an O vacancy in amorphous In-Mg-Zn oxide (In:Mg:Zn = 3:1:2) by DD-PBE0 (remark: a learned potential made the glass; not checked against measurements; leaves out sites that trap nothing; some of its traps are shallow in r2SCAN, and may ionise in a larger cell) => standard deviation over sites of the transition level (+2/0) 0.28 eV, standard deviation over sites of the transition level (+2/0, after any downhill hop at each charge) 0.15 eV, standard deviation over sites of the transition level (+2/0, with both charges kept at one site) 0.23 eV
interstitial H near the interface of SiO2 on relaxed Si0.25Ge0.75(001), depth of 1.5 Å in amorphous SiO2 from interface 2, 1 O neighbor(s) in charge state +1, 1 Si neighbor(s) in charge state -1 by DFT-r2SCAN (remark: one site in one model; the H stays a proton, with its electrons on the stack's own atoms; the same calculation in HSE06 missed its lab check) => transition level above valence band of Si0.25Ge0.75 (+1/0) 0.06 eV
near-interface Sb_Si in the Si4O5N2/Si(001) system, mixed N/O coordination (1 N, 3 O), 1.2 Å inside a-Si4O5N2 from interface 2 by DFT-HSE06 (remark: one site in one model; shallow levels aren't counted) => stable charge with the Fermi level at the VBM of Si 1 e, stable charge with the Fermi level at the CBM of Si -1 e
Fe_4 cluster on the clean AlN(10-10) surface, lowest-energy isomer identified, without surface reaction by r2SCAN+rVV10 (remark: this method missed its lab check; the flat form isn't level) => binding energy per atom against isolated adatoms (positive if bound) 0.69 eV, energy to detach one atom as an isolated adatom 1.10 eV, energy per atom relative to the bulk metal 1.47 eV, binding energy per atom against free atoms (positive if bound) 3.41 eV, energy to split into adsorbed clusters of 2 and 2 atoms 1.24 eV
ruthenium aluminide (RuAl) in Pm-3m, chemical (antisite) disorder, S = 0.51 on a scale from 0 (random) to 1 (ordered), ferromagnetic start, static atoms, directional average, majority and minority spin currents in parallel by LDA + Kubo-Greenwood on PBEsol geometries (remark: not checked against measurements; spin mixing could raise it; relaxed without spin) => residual resistivity 223 μΩ cm
the gas-phase ligand exchange MoO2F2 + BCl3 → MoO2ClF + BCl2F by transition-state theory with Eckart tunneling on r2SCAN-D4//ωB97X-D3(BJ) (remark: not checked against measurements) => log10 of the rate constant in cm³ molecule⁻¹ s⁻¹ (100 °C, high-pressure limit) -16.5, log10 of the rate constant in cm³ molecule⁻¹ s⁻¹ (200 °C, high-pressure limit) -16.1, log10 of the rate constant in cm³ molecule⁻¹ s⁻¹ (300 °C, high-pressure limit) -15.8, log10 of the rate constant in cm³ molecule⁻¹ s⁻¹ (400 °C, high-pressure limit) -15.5
TS geometry for migration of atomic boron into Rh(110), between the most stable absorbed states of B at depths ≤ 2.15 Å and 2.15–4.3 Å, at 1.6 atoms/nm² by rev-vdW-DF2 => largest displacement of a host atom 0.84 Å, strain energy of the host lattice 2.40 eV
amorphous Ga2O3, O atom (bonded to 3 Ga; 3.66 Å from the defect) at interstitial H (charge -1; as a hydroxyl; nearest metals Ga at 2.5 Å, Ga at 2.5 Å, Ga at 2.7 Å, Ga at 3.2 Å and Ga at 3.2 Å) by DFT-r2SCAN (remark: not checked against measurements; a learned potential made the glass; metals trap two of the electrons; without the cell's charged background, about 0.2 eV higher per unit of positive charge; with the core hole its sign may differ) => initial-state O 1s binding-energy shift (relative to its element's mean in the defect-free film) -0.46 eV, initial-state O 1s binding-energy shift (relative to the same atom without the defect) 0.10 eV
ordered GeSe0.25S0.75 in P-1, point defect Al_{Ge}, chemically ordered alloy, 2i position bonded to 3 sulfur atoms at 2.44 Å on average, referenced to the pure elemental phases by r2SCAN+rVV10 with HSE06 band edges (remark: not checked against measurements) => formation energy with Fermi level in mid gap -0.52 eV, most stable charge with Fermi level in mid gap 0.00 e
amorphous ternary oxide containing indium and gallium in a mole ratio of 2 to 1, O atom (bonded to 1 In and 2 Ga; 3.43 Å from the defect) at an O vacancy (charge 0; the missing O was bonded to 2 In and 1 Ga; nearest metals Ga at 1.7 Å, In at 1.9 Å, In at 2.4 Å, In at 3.0 Å and Ga at 3.1 Å) by DFT-r2SCAN (remark: not checked against measurements; a learned potential made the glass; with the core hole its sign may differ) => initial-state O 1s binding-energy shift (relative to its element's mean in the defect-free film) -0.04 eV, initial-state O 1s binding-energy shift (relative to the same atom without the defect) -0.11 eV
non-crystalline In–Ga–Zn oxide with [In]:[Ga]:[Zn] = 3:1:1, O atom (of those within 4 Å) whose 1s level changes most at an O vacancy (charge +2) by r2SCAN with half a core hole (remark: such values missed their lab check; a learned potential made the glass; some sites aren't minima in HSE06; some sites include a lasting rearrangement of the glass) => onset of the O K-edge absorption (where the cross-section reaches 0.25 Mb, with 1 eV broadening, calibrated to ZnO's measured peak, mean over the 4 sites where it's bonded to 3 In) 531.07 eV, onset of the O K-edge absorption (where the cross-section reaches 0.25 Mb, with 1 eV broadening, calibrated to ZnO's measured peak, mean over the 4 sites where it's bonded to 4 In) 530.96 eV, onset of the O K-edge absorption (where the cross-section reaches 0.25 Mb, with 1 eV broadening, calibrated to ZnO's measured peak, mean over the 5 sites where it's bonded to 1 In, 1 Ga and 1 Zn) 531.44 eV, centroid of the O K-edge absorption (over 528 to 548 eV, with 1 eV broadening, calibrated to ZnO's measured peak, mean over 34 sites) 538.52 eV, centroid of the O K-edge absorption (over 528 to 548 eV, with 1 eV broadening, calibrated to ZnO's measured peak, lowest of 34 sites) 537.78 eV, centroid of the O K-edge absorption (over 528 to 548 eV, with 1 eV broadening, calibrated to ZnO's measured peak, highest of 34 sites) 539.11 eV
(101) surface of α-cristobalite SiO2 with 4.9 Q³ silanols/nm², band of the Si-O stretch of OH bonded to Si (mixed with the motion of the slab's own bonds; bend of OH bonded to Si; 7 modes per cell) at the reacting site before the step Hf-O-H* + ZrCl4 → Hf-O-ZrCl3* + HCl (earlier: HfCl4 binds at O-H and loses Cl as HCl, then H2O replaces the grafted group's Cl with OH, releasing HCl (three times)), 1.6 nm² surface cell by r2SCAN+rVV10 (remark: such values missed their lab check in r2SCAN+rVV10) => harmonic wavenumber (intensity-weighted mean) 937 cm-1, harmonic wavenumber with D in place of H 926 cm-1
β-Si3N4(0001) with 6.0 NH2 and 6.0 NH per nm², gain peak (mostly the symmetric C-H stretch of CH3 bonded to N) in the infrared difference spectrum (after less before, reacting groups only, field normal to the surface, 20 cm-1 line width) of the step N-H* + Mo(NtBu)2(NMe2)2 → N-Mo(NtBu)2(NMe2)* + HNMe2, 1.5 nm² cell by r2SCAN+rVV10 (remark: such values missed their lab check in r2SCAN+rVV10; the product may have lower forms) => harmonic wavenumber 2932 cm-1
homogeneous gas reaction in which SiH2I2 and Ga(CH3)3 swap ligands to yield SiHI2CH3 and GaH(CH3)2 by transition-state theory with Eckart tunneling on ωB97M-V//ωB97X-D3(BJ) (remark: not checked against measurements) => log10 of the rate constant in cm³ molecule⁻¹ s⁻¹ (100 °C, high-pressure limit) -27.9, log10 of the rate constant in cm³ molecule⁻¹ s⁻¹ (200 °C, high-pressure limit) -25.3, log10 of the rate constant in cm³ molecule⁻¹ s⁻¹ (300 °C, high-pressure limit) -23.6, log10 of the rate constant in cm³ molecule⁻¹ s⁻¹ (400 °C, high-pressure limit) -22.3
antipolar orthorhombic Pbca ZrO2 with cation fractions of 9.38% scandium and 9.38% vanadium, fully relaxed, single Zr26Sc3V3O64 SQS by DFT-PBEsol (remark: not checked against measurements) => calculated band gap (counting any defect levels) 1.78 eV
aqueous cleavage of the Si-N bond of Si(OSi(OH)3)(OH)2-NHSiH3 (a cluster model of nitride with silica on it) by H3PO4 with H3O⁺, with 3 extra water molecules treated explicitly, 1 mol L⁻¹ preassembled etchant, via an associative pathway by LC-ωPBE-D3(BJ)/SMD//B3LYP-D4 (remark: this method missed its lab check; the change with temperature is unreliable; ωB97M-V's Si-N barriers are far below those from measured etch rates) => log10 of the Eyring rate per bond in s⁻¹ (80 °C, 1 mol/L of preassociated etchant) 6.8, log10 of the Eyring rate per bond in s⁻¹ (160 °C, 1 mol/L of preassociated etchant) 5.5
zinc oxide (ZnO) in P6_3mc, wurtzite, uniaxial compression along [10-10], all other stress components relaxed by DFT-r2SCAN => strain energy (at 0.8% compressive strain) 0.3 meV/atom, strain energy (at 2% compressive strain) 1.7 meV/atom, strain energy (at 4% compressive strain) 6.8 meV/atom, strain energy (at 6% compressive strain) 15.0 meV/atom, strain energy (at 8% compressive strain) 26.2 meV/atom, strain energy (at 10% compressive strain) 40.1 meV/atom
an O vacancy near the interface of nitrided SiO2 on the polar faces of 4H-SiC, 5.4 Å into the amorphous SiO2 from interface 2, the C face, (000-1), of 4H-SiC against nitrided SiO2, at a site bonded to 2 Si by DFT-HSE06 (remark: one site in one model; the carrier is trapped on other atoms nearby; its rebonding leaves an atom further out short of a bond; this method missed its lab check) => isotropic C-13 hyperfine coupling of the atom with the most spin (charge state +1) 110.5 MHz
adsorbate-free Ru (0001) facet, Ru atom (in C14H18Ru; bonded to H and 6 C, and to 3 Ru of the surface) of reacted Ru(EtCp)2 (rearranged), surface concentration Γ = 0.99 nm⁻² by r2SCAN ΔSCF on r2SCAN+rVV10 geometries (remark: its lab check passed, but had no case like this; other products may be lower; less sure for a transition metal in a compound) => core-level Ru 3d5/2 binding energy (from the Fermi level, calibrated to one measured line) 280.04 eV, core-level Ru 3d5/2 binding-energy shift (relative to the substrate's own line) 0.04 eV, initial-state part of the Ru 3d5/2 shift (relative to the substrate's own line) -0.29 eV, final-state (screening) part of the Ru 3d5/2 shift (relative to the substrate's own line) 0.33 eV
O vacancy with 2 added F near the interface of Al2O3 on As-terminated In0.5Ga0.5As(001), 1.0 Å into amorphous Al2O3 from interface 1, the upper As-terminated In0.5Ga0.5As(001) face against Al2O3 by DFT-HSE06 (remark: one site in one model; includes a wider rearrangement of the stack; not checked against measurements) => binding energy (positive if bound) relative to 2 separate atoms of interstitial F 4.9 Å into the amorphous Al2O3 (Fermi level at the VBM of In0.5Ga0.5As) 2.74 eV, binding energy (positive if bound) relative to 2 separate atoms of interstitial F 4.9 Å into the amorphous Al2O3 (Fermi level at mid-gap of In0.5Ga0.5As) 2.22 eV, binding energy (positive if bound) relative to 2 separate atoms of interstitial F 4.9 Å into the amorphous Al2O3 (Fermi level at the CBM of In0.5Ga0.5As) 1.70 eV
clean (0001) face of α-phase Al2O3, band of the C-H stretch of CH3 bonded to Si (the lower in wavenumber of 2 such; one mode per cell) at the reacting site after the step SiMe3Cl → SiMe3* + Cl*, 1.4 nm² surface cell by r2SCAN+rVV10 (remark: not checked against measurements; other bonds also changed, which the equation doesn't show; the product may have lower forms) => infrared intensity (per cell, field normal to the surface) 21 km/mol
cobalt disilicide (CoSi2) in Fm-3m, (210) surface plane, fluorite (C1) structure, 15.4-Å slab relaxed in the (1×1) cell, d = 0.59 Å at the cut, Co outermost on one side, Si on the other, for the Co atom 1.22 Å deeper than the outermost atom on the Co-terminated side by DFT-r2SCAN (remark: r2SCAN probably overstates the clean faces' magnetism) => outward displacement from the bulk site -1.71 Å, lateral displacement from the bulk site 0.86 Å, Bader charge -0.54 e, shortest Co-Si distance 2.198 Å
gallium nitride (GaN), O_{N}–Fe_{Ga} center, charge +1, spin 5/2, about Cs symmetry, nucleus: Ga with 4 N at 1.94 to 1.95 Å, 3.2 Å from the atom with the most spin, mean of 2 alike by r2SCAN on HSE06 geometries (remark: the isotropic part lacks core polarization; in a test radical the isotropic part was over 25% off the all-electron value) => isotropic ⁶⁹Ga hyperfine coupling a 7.47 MHz, axial ⁶⁹Ga hyperfine coupling b (A∥ = a + 2b) 1.25 MHz
Ni(111) (clean surface), ordered monolayer of the alkyne C8H6 (R-C≡CH → RCC* + ½ H2, R = phenyl) by BEEF-vdW on rev-vdW-DF2 geometries (remark: this kind of calculation missed its lab check) => packing density with the lowest energy per molecule (out of 3.21, 3.85 and 4.81) 3.85 molecules/nm²